DFT results

Within r2SCAN+D3(BJ)-ATM, NiAs-type AlP (P63/mmc) is found to have a density of states within about 0.4 eV of the Fermi level of 0.146 states/eV per atom. Within r2SCAN+D4, Cu3Ag2(10-11) surface (R-3m, No. 166) (7.0 Å slab) is found to have a surface energy of 1.44 J/m2. Within r2SCAN+D3(BJ)+SOC, Mo3WSe8 (P-6m2, No. 187) is found to have a computed widest gap near the Fermi level of 0.930 eV and a computed gap between filled and empty levels of 0.930 eV. A neutral Ge-site vacancy (next to 2 Ge and 7 Sc) in Sc3Ge4 (Cmcm, No. 63) (42-atom host supercell, Ge-rich regime) was studied in PET-OMAD-S (machine-learned potential), where its formation energy equals 1.78 eV.